Calculated properties

Crystal; Symmetry; Case; Theory; Remark; Highest-frequency Γ mode without LO–TO splitting [cm⁻¹]
ordered Na0.5Rb0.5BiTe2; C2, #5; -; PBEsol; without LO-TO splitting; 150
KIrS2; R3m; +3% uniaxial strain along [0001], other dimensions held; HSE06; without LO-TO splitting; 343
ordered SnS0.2Se0.4Te0.4; R3m, #160; -; PBEsol; without LO-TO splitting; 192
LaTiAlGe2; I-4m2; -; PET-OMat-S (machine-learned potential); without LO-TO splitting; 289